Calculated properties

formula, symmetry, case, functional, result
Ti₂CuAl₃, P3m1, -, MACE-MPA-0 (machine-learned potential), C44 48.74 GPa; isotropic Poisson ratio (VRH) 0.340
GaAlSb2, I-42d, "(110) surface, 4.3 Å film", HSE06 hybrid DFT, theoretical minimum direct energy gap 1.976 eV